Simulation summary

Q: What does PBE give for 4H diamond (C)?
A: The relative energy (diamond lattice taken as zero) is 9.25 meV atom⁻¹.